Formula & Space group & System & Theory & Remark & Result \\
\hline
cubic BAs & F-43m & defect pair of B-site Be and As-site C (Be_B–C_As), minimum-energy configuration at every charge state & HSE06 hybrid DFT & the pair may not be bound; not checked against measurements & change in charged-state formation energy at EF = VBM, q = -2, hydrostatic ΔV/V = -1.5% -151 meV; change in charged-state formation energy at EF = VBM, q = -2, hydrostatic ΔV/V = +1.5% 142 meV; formation energy relative to the unstrained crystal at -2% biaxial strain in the (001) plane, most stable orientation, defect charge -2, Fermi energy at the valence band edge -545 meV; formation energy relative to the unstrained crystal at +2% biaxial strain in the (001) plane, most stable orientation, defect charge -2, Fermi energy at the valence band edge -120 meV; E_form(ε = -1%) − E_form(ε = 0), uniaxial σ ∥ [110], q = -2, EF = EV, lowest-energy orientation -228 meV; E_form(ε = +1%) − E_form(ε = 0), uniaxial σ ∥ [110], q = -2, EF = EV, lowest-energy orientation -38 meV \\
β-Ga2O3 & - & defect pair of O-site N and O-site S (N_O–S_O), minimum-energy configuration at every charge state & HSE06 hybrid DFT & not checked against measurements & change in charged-state formation energy at EF = VBM, q = +1, hydrostatic ΔV/V = -1.5% 212 meV; change in charged-state formation energy at EF = VBM, q = +1, hydrostatic ΔV/V = +1.5% -209 meV; change in defect formation energy at -2% biaxial strain in the (001) plane for charge state +1, with the Fermi level at the VBM 634 meV; change in defect formation energy at +2% biaxial strain in the (001) plane for charge state +1, with the Fermi level at the VBM -548 meV; strain-induced shift in formation energy for charge state q = +1 with EF at the valence band maximum, uniaxial stress along [100], ε = -1% 110 meV; strain-induced shift in formation energy for charge state q = +1 with EF at the valence band maximum, uniaxial stress along [100], ε = +1% -105 meV \\
wurtzite GaN & P63mc & As on N's site next to Mg on Ga's site, in its lowest form at each charge & HSE06 hybrid DFT & the pair may not be bound; not checked against measurements & change in charged-state formation energy at EF = VBM, q = -1, hydrostatic ΔV/V = -1.5% 362 meV; change in charged-state formation energy at EF = VBM, q = -1, hydrostatic ΔV/V = +1.5% -356 meV; change in defect formation energy at -2% biaxial strain in the (001) plane for charge state -1, with the Fermi level at the VBM 741 meV; change in defect formation energy at +2% biaxial strain in the (001) plane for charge state -1, with the Fermi level at the VBM -893 meV; strain-induced shift in formation energy for charge state q = -1 with EF at the valence band maximum, uniaxial stress along [100], ε = -1% 88 meV; strain-induced shift in formation energy for charge state q = -1 with EF at the valence band maximum, uniaxial stress along [100], ε = +1% -166 meV \\
baddeleyite-type HfO2 & - & defect pair of Hf-site In and Hf-site Nb (In_Hf–Nb_Hf), minimum-energy configuration at every charge state & HSE06 hybrid DFT & the supercell may bias an open shell's anisotropy; not checked against measurements & change in charged-state formation energy at EF = VBM, q = -1, hydrostatic ΔV/V = -1.5% 50 meV; change in charged-state formation energy at EF = VBM, q = -1, hydrostatic ΔV/V = +1.5% -34 meV; change in defect formation energy at -2% biaxial strain in the (001) plane for charge state -1, with the Fermi level at the VBM 79 meV; change in defect formation energy at +2% biaxial strain in the (001) plane for charge state -1, with the Fermi level at the VBM -71 meV; strain-induced shift in formation energy for charge state q = -1 with EF at the valence band maximum, uniaxial stress along [100], ε = -1% 43 meV; strain-induced shift in formation energy for charge state q = -1 with EF at the valence band maximum, uniaxial stress along [100], ε = +1% -43 meV \\
4H-SiC & P63mc & Si on C's site next to interstitial H, in its lowest form at each charge & HSE06 hybrid DFT & not checked against measurements & change in charged-state formation energy at EF = VBM, q = -1, hydrostatic ΔV/V = -1.5% 400 meV; change in charged-state formation energy at EF = VBM, q = -1, hydrostatic ΔV/V = +1.5% -391 meV; change in defect formation energy at -2% biaxial strain in the (001) plane for charge state -1, with the Fermi level at the VBM 833 meV; change in defect formation energy at +2% biaxial strain in the (001) plane for charge state -1, with the Fermi level at the VBM -984 meV; E_form(ε = -1%) − E_form(ε = 0), uniaxial σ ∥ [100], q = -1, EF = EV, lowest-energy orientation 107 meV; E_form(ε = +1%) − E_form(ε = 0), uniaxial σ ∥ [100], q = -1, EF = EV, lowest-energy orientation -220 meV \\
rutile SnO2 & P42/mnm & defect pair of O-site F and Sn-site In (F_O–In_Sn), minimum-energy configuration at every charge state & HSE06 hybrid DFT & the supercell may bias an open shell's anisotropy; not checked against measurements & change in charged-state formation energy at EF = VBM, q = +1, hydrostatic ΔV/V = -1.5% 110 meV; change in charged-state formation energy at EF = VBM, q = +1, hydrostatic ΔV/V = +1.5% -111 meV; change in defect formation energy at -2% biaxial strain in the (001) plane for charge state +1, with the Fermi level at the VBM 139 meV; change in defect formation energy at +2% biaxial strain in the (001) plane for charge state +1, with the Fermi level at the VBM -161 meV; strain-induced shift in formation energy for charge state q = +1 with EF at the valence band maximum, uniaxial stress along [100], ε = -1% 12 meV; strain-induced shift in formation energy for charge state q = +1 with EF at the valence band maximum, uniaxial stress along [100], ε = +1% -21 meV \\
β-Si3N4 & P63/m & defect pair of Si-site B and Si-site Mg (B_Si–Mg_Si), minimum-energy configuration at every charge state & HSE06 hybrid DFT & the supercell may bias an open shell's anisotropy; not checked against measurements & ΔE^f (q = 0, hydrostatic, ΔV/V0 = -1.5%) 104 meV; ΔE^f (q = 0, hydrostatic, ΔV/V0 = +1.5%) -123 meV; ΔE_form (-2% biaxial strain, (001) plane, q = 0) 518 meV; ΔE_form (+2% biaxial strain, (001) plane, q = 0) -759 meV; E_form(ε = -1%) − E_form(ε = 0), uniaxial σ ∥ [100], q = 0, lowest-energy orientation 16 meV; E_form(ε = +1%) − E_form(ε = 0), uniaxial σ ∥ [100], q = 0, lowest-energy orientation -148 meV \\
zinc-blende InP & F-43m & Cr on In's site, in its lowest form at each charge & HSE06 hybrid DFT & - & ΔE^f (q = 0, hydrostatic, ΔV/V0 = -1.5%) -74 meV; ΔE^f (q = 0, hydrostatic, ΔV/V0 = +1.5%) 69 meV; change in defect formation energy at -2% biaxial strain in the (001) plane, most favorable orientation, charge state 0 -201 meV; change in defect formation energy at +2% biaxial strain in the (001) plane, most favorable orientation, charge state 0 16 meV; E_form(ε = -1%) − E_form(ε = 0), uniaxial σ ∥ [110], q = 0, lowest-energy orientation -36 meV; E_form(ε = +1%) − E_form(ε = 0), uniaxial σ ∥ [110], q = 0, lowest-energy orientation -24 meV \\
ZnSe & - & defect pair of Zn-site Li and a vacancy on the Se sublattice (Li_Zn–V_Se), minimum-energy configuration at every charge state & HSE06 hybrid DFT & not checked against measurements & change in charged-state formation energy at EF = VBM, q = -1, hydrostatic ΔV/V = -1.5% -120 meV; change in charged-state formation energy at EF = VBM, q = -1, hydrostatic ΔV/V = +1.5% 89 meV; formation energy relative to the unstrained crystal at -2% biaxial strain in the (001) plane, most stable orientation, defect charge -1, Fermi energy at the valence band edge -280 meV; formation energy relative to the unstrained crystal at +2% biaxial strain in the (001) plane, most stable orientation, defect charge -1, Fermi energy at the valence band edge -47 meV; E_form(ε = -1%) − E_form(ε = 0), uniaxial σ ∥ [110], q = -1, EF = EV, lowest-energy orientation -126 meV; E_form(ε = +1%) − E_form(ε = 0), uniaxial σ ∥ [110], q = -1, EF = EV, lowest-energy orientation -15 meV \\
cubic diamond (C) & - & defect pair of a substitutional Mg atom and a substitutional Si atom (Mg_C–Si_C), minimum-energy configuration at every charge state & HSE06 hybrid DFT & - & ΔE^f (q = 0, hydrostatic, ΔV/V0 = -1.5%) 667 meV; ΔE^f (q = 0, hydrostatic, ΔV/V0 = +1.5%) -655 meV; change in defect formation energy at -2% biaxial strain in the (001) plane, most favorable orientation, charge state 0 1566 meV; change in defect formation energy at +2% biaxial strain in the (001) plane, most favorable orientation, charge state 0 -1538 meV; E_form(ε = -1%) − E_form(ε = 0), uniaxial σ ∥ [110], q = 0, lowest-energy orientation 207 meV; E_form(ε = +1%) − E_form(ε = 0), uniaxial σ ∥ [110], q = 0, lowest-energy orientation -553 meV \\
AlN & - & defect pair of Al-site Mg and N-site S (Mg_Al–S_N), minimum-energy configuration at every charge state & HSE06 hybrid DFT & not checked against measurements & change in charged-state formation energy at EF = VBM, q = +1, hydrostatic ΔV/V = -1.5% 326 meV; change in charged-state formation energy at EF = VBM, q = +1, hydrostatic ΔV/V = +1.5% -320 meV; change in defect formation energy at -2% biaxial strain in the (001) plane for charge state +1, with the Fermi level at the VBM 587 meV; change in defect formation energy at +2% biaxial strain in the (001) plane for charge state +1, with the Fermi level at the VBM -605 meV; E_form(ε = -1%) − E_form(ε = 0), uniaxial σ ∥ [100], q = +1, EF = EV, lowest-energy orientation 90 meV; E_form(ε = +1%) − E_form(ε = 0), uniaxial σ ∥ [100], q = +1, EF = EV, lowest-energy orientation -118 meV \\
c-In2O3 & - & defect pair of In-site Hf and an O interstitial (Hf_In–O_i), minimum-energy configuration at every charge state & HSE06 hybrid DFT & not checked against measurements & change in charged-state formation energy at EF = VBM, q = +1, hydrostatic ΔV/V = -1.5% 109 meV; change in charged-state formation energy at EF = VBM, q = +1, hydrostatic ΔV/V = +1.5% -103 meV; formation energy relative to the unstrained crystal at -2% biaxial strain in the (001) plane, most stable orientation, defect charge +1, Fermi energy at the valence band edge 131 meV; formation energy relative to the unstrained crystal at +2% biaxial strain in the (001) plane, most stable orientation, defect charge +1, Fermi energy at the valence band edge -141 meV; E_form(ε = -1%) − E_form(ε = 0), uniaxial σ ∥ [110], q = +1, EF = EV, lowest-energy orientation 11 meV; E_form(ε = +1%) − E_form(ε = 0), uniaxial σ ∥ [110], q = +1, EF = EV, lowest-energy orientation -47 meV \\